{"compound": "4H-SiC", "space_group": "P6_3mc", "system": "(Al_Si–Cl_C) defect complex, 4H polytype, charge +1, spin 1/2, on the hexagonal site of C and the hexagonal site of Si, about Cs symmetry, nucleus: Si with 3 C at 1.83 Å, 1 Cl at 2.48 Å and 3 Si at 2.62 to 2.64 Å, with the most spin", "method": "DD-PBE0 on HSE06 geometries", "remark": "the isotropic part lacks core polarization", "²⁹Si Fermi contact term [MHz]": -101, "b(²⁹Si) (A∥ = a + 2b) [MHz]": -42.5}